bare AlN(10-10), ordered monolayer of the thiol C7H8S (R-SH → RS* + H*, R = benzyl, H* on a surface anion), 2.59 molecules per nm², 2 per cell
functional: rev-vdW-DF2
remark: not checked against measurements
energy change per molecule on reaction of the gas with the uncoated surface (negative if energy is released): -3.53 eV
area-normalized reaction energy with respect to the uncoated substrate and the vapor (negative values favorable): -9.1 eV/nm²